According to ωB97X-D3(BJ), the gas-phase protolysis Pt(CH3)2(cod) + (CH3)2NNH2 → Pt(CH3N(CH3)NH)(CH3)(cod) + CH4 (cod: 1,5-cyclooctadiene) has a ΔS‡ (298 K, 1 bar, singlet path, vs. separated reactants) of -196.9 J/(mol K) and a ZPE correction to the singlet barrier height measured from the isolated reactants of -8.6 kJ mol⁻¹. According to LAK on r2SCAN geometries, a Ga atom (bonded to 4 O; 3.96 Å from the defect) at an O vacancy (charge 0; the missing O was bonded to 1 In and 2 Ga; nearest metals Ga at 1.6 Å, In at 1.7 Å, Ga at 2.8 Å, Ga at 3.2 Å and Ga at 3.6 Å) in amorphous InGaZnO_x (In/Ga/Zn molar ratio 2/3/1) (remark: such values missed their lab check; a learned potential made the glass; includes a lasting rearrangement of the glass) has a ⁷¹Ga QCC (C_Q) of 20.9 MHz. At the transition-state theory with Eckart tunneling on ωB97M-V//ωB97X-D3(BJ) level, the gas-phase conversion of HfF₃I to HfF₂I₂ via protonolysis by HI with release of HF (remark: this method missed its lab check on rates) shows a log₁₀[k_∞(100 °C)/(cm³ molec⁻¹ s⁻¹)] of -18.6, a log₁₀[k_∞(200 °C)/(cm³ molec⁻¹ s⁻¹)] of -17.5, a log₁₀[k_∞(300 °C)/(cm³ molec⁻¹ s⁻¹)] of -16.7 and a log₁₀[k_∞(400 °C)/(cm³ molec⁻¹ s⁻¹)] of -16.1. At the HISS level, Si on Hf's site in HfZrO4 [Pc] (net spin 0 μB at charge 0 and 1 μB at charge -1, in a metastable form at charge 0) (remark: such values missed their lab check) shows an optical ionization energy (vertical) for electron detrapping from charge -1 of 3.32 eV.